Simulation summary

Formula & Case & Theory & Remark & O 1s binding energy shift without final-state effects, relative to the O average in the defect-free film [eV] \\
\hline
amorphous In-Ga oxide (In:Ga = 1:2) & O atom (neighbours Ga at 1.85 Å (which has 4 O), Ga at 1.92 Å (4 O), Ga at 1.94 Å (5 O)), defect-free, quenched sample 6 & r2SCAN & not checked against measurements; a learned potential made the glass & 0.27 \\